Computed values

crystal & system & method & remark & 0 K thermochemical limit for the reaction [eV] \\
\hline
the gas-phase dissociative ionization e⁻ + AsO(OH)2 → AsO(OH)⁺ + OH + 2 e⁻ & - & B2GP-PLYP-D3(BJ)//ωB97X-D3(BJ) & not checked against measurements & 12.04 \\
the gas-phase dissociative electron attachment e⁻ + BCl(OtBu) → B(OtBu) + Cl⁻ & - & r²SCAN-D4//ωB97X-D3(BJ) & not checked against measurements & -0.07 \\
gas-phase ion-pair formation e⁻ + Mo(NCMe) → Mo⁻ + MeCN⁺ + e⁻ & NCMe: acetonitrile & r²SCAN-D4//ωB97X-D3(BJ) & not checked against measurements & 12.13 \\
dissociative electron attachment to gas-phase GaCl3(THF) yielding Cl and GaCl2(THF)⁻ as a loosely bound ion–neutral complex & thf: tetrahydrofuran & B2GP-PLYP-D3(BJ)//ωB97X-D3(BJ) & not checked against measurements & 2.02 \\
gas-phase dissociative ionization e⁻ + Me2O → CH2OMe + H⁺ + 2 e⁻ & parent molecule: dimethyl ether & PBE0-D3(BJ)//ωB97X-D3(BJ) & - & 17.55 \\
gas-phase dissociative electron attachment e⁻ + c-C4HF7 → c-C4F7 + H⁻ & parent molecule: heptafluorocyclobutane & r²SCAN-D4//ωB97X-D3(BJ) & not checked against measurements & 3.27 \\
the gas-phase dissociative ionization e⁻ + Ti(SiH3)(OMe)3 → Ti(SiH3)(OMe)2 + OCH3⁺ (rearranged) + 2 e⁻ & - & B2GP-PLYP-D3(BJ)//ωB97X-D3(BJ) & not checked against measurements & 11.72 \\
gas-phase dissociative ionization e⁻ + SnH2(OMe2) → SnH(OMe2)⁺ + H + 2 e⁻ & - & ωB97M-V//ωB97X-D3(BJ) & not checked against measurements & 8.70 \\
the gas-phase dissociative electron attachment e⁻ + GaMe3(PMe3) → GaMe2(PMe3)⁻ + CH3 & - & PBE0-D3(BJ)//ωB97X-D3(BJ) & not checked against measurements & 2.79 \\
dissociative ionization channel Li(allyl)(g) + e⁻ → Li(g) + allyl⁺(g) + 2 e⁻ & - & r²SCAN-D4//ωB97X-D3(BJ) & not checked against measurements & 10.28 \\
gas-phase DEA reaction PtO(OH) + e⁻ → Pt(OH)⁻ + O & - & ωB97M-V//ωB97X-D3(BJ) & not checked against measurements & 2.41 \\
dissociative electron capture by gaseous SiFBr3 to give SiFBr2 + Br⁻ & - & PBE0-D3(BJ)//ωB97X-D3(BJ) & not checked against measurements & 0.58 \\
dissociative electron ionisation of isolated InH2(NH2) (products: InH2, NH2⁺, 2 e⁻) & - & CCSD(T)//ωB97X-D3(BJ) & not checked against measurements & 14.44 \\
gas-phase dissociative electron attachment e⁻ + HfCl(OMe)3 → Hf(OMe)3 + Cl⁻ & - & B2GP-PLYP-D3(BJ)//ωB97X-D3(BJ) & not checked against measurements & 1.93 \\
gas-phase dissociative ionization e⁻ + AlMe3(PMe3) → AlMe3⁺ + PMe3 + 2 e⁻ & - & ωB97M-V//ωB97X-D3(BJ) & not checked against measurements & 9.76 \\
RuF3 + Cl⁺ + 2e⁻ channel in the electron ionization of gas-phase RuF3Cl & - & PBE0-D3(BJ)//ωB97X-D3(BJ) & not checked against measurements; a ground state's spin is unsure & 15.46 \\
NiCl(NH3)⁺ + Cl + 2e⁻ channel in electron ionization of gaseous NiCl2(NH3) & - & B2GP-PLYP-D3(BJ)//ωB97X-D3(BJ) & not checked against measurements & 11.11 \\
gas-phase dissociative ionization e⁻ + HiPr-fmd → CH3CHNHCHNCH(CH3)2⁺ + CH3 + 2 e⁻ & parent molecule: N,N'-diisopropylformamidine & r²SCAN-D4//ωB97X-D3(BJ) & - & 8.94 \\
dissociative electron capture by gaseous RuH2 to give RuH + H⁻ & - & ωB97M-V//ωB97X-D3(BJ) & not checked against measurements & 1.86 \\
gas-phase DEA reaction SrCl2 + e⁻ → SrCl⁻ + Cl & - & B2GP-PLYP-D3(BJ)//ωB97X-D3(BJ) & not checked against measurements & 3.66 \\
the gas-phase ion-pair formation e⁻ + ZrCl4(PH3) → ZrCl4⁻ + PH3⁺ + e⁻ & - & PBE0-D3(BJ)//ωB97X-D3(BJ) & not checked against measurements & 8.59 \\
the gas-phase dissociative ionization e⁻ + HfCl3(NiPr2) → HfCl3 + NiPr2⁺ (rearranged) + 2 e⁻ & - & B2GP-PLYP-D3(BJ)//ωB97X-D3(BJ) & not checked against measurements & 9.54 \\
the gas-phase dissociative ionization e⁻ + PtOF → PtF + O⁺ + 2 e⁻ & - & B2GP-PLYP-D3(BJ)//ωB97X-D3(BJ) & not checked against measurements; a ground state's spin is unsure & 17.98 \\
gas-phase dissociative ionization e⁻ + BH(NMe2)2 → B(NMe2)2 + H⁺ + 2 e⁻ & - & B2GP-PLYP-D3(BJ)//ωB97X-D3(BJ) & not checked against measurements & 18.01 \\